Simulation summary

[DD-RSH-CAM] tritantalum pentanitride in Cmcm, No. 63, tantalum-site potassium, on the 8f site with 6 N neighbours at a mean 2.09 Å: distance from the K atom to its nearest neighbour, N (charge +4) = 2.53 Å, displacement of the K atom from the lattice site (charge +4) = 1.64 Å, distance from the K atom to its nearest neighbour, N (charge +3) = 2.44 Å, displacement of the K atom from the lattice site (charge +3) = 2.20 Å, distance from the K atom to its nearest neighbour, N (charge +2) = 2.43 Å, displacement of the K atom from the lattice site (charge +2) = 2.13 Å
[DFT-r2SCAN] ordered Ga0.125Al0.875N in Cm, No. 8, interstitial potassium atom, an ordered alloy (remark: this charge state isn't settled): distance from the K atom to its nearest neighbour, N (charge +1) = 2.13 Å, distance from the K atom to its nearest neighbour, N (charge 0) = 2.14 Å, distance from the K atom to its nearest neighbour, N (charge -1) = 2.15 Å